Within DD-RSH-CAM, Sr on Ag's site in AgCuInGaTe4 [I-4] is found to have a donor level (+/0) above E<sub>v</sub> of 1.40 eV and a donor level (+/0) below E<sub>c</sub> of 0.00 eV. Zr<sub>Y</sub> in CdCsSe<sub>3</sub>Y [Cmcm] was studied in hybrid DFT (HSE06), where its donor level (+/0) above E<sub>v</sub> equals 1.99 eV, its donor level (+/0) below E<sub>c</sub> equals 1.14 eV, its acceptor level (0/-) above E<sub>v</sub> equals 3.01 eV and its acceptor level (0/-) below E<sub>c</sub> equals 0.13 eV. Within hybrid DFT (HSE06), Vac<sub>Cu</sub> in AlBCu<sub>2</sub>Se<sub>4</sub> [I-4] (Wyckoff 2c, x = 0, y = 0.5, z = 0.25) is found to have an acceptor level (0/-) above E<sub>v</sub> of 0.10 eV and an acceptor level (0/-) below E<sub>c</sub> of 2.54 eV. Within DD-RSH-CAM, In<sub>Si</sub> in C40 MoSi<sub>2</sub> is found to have an acceptor level (0/-) above E<sub>v</sub> of 0.00 eV and an acceptor level (0/-) below E<sub>c</sub> of 0.37 eV.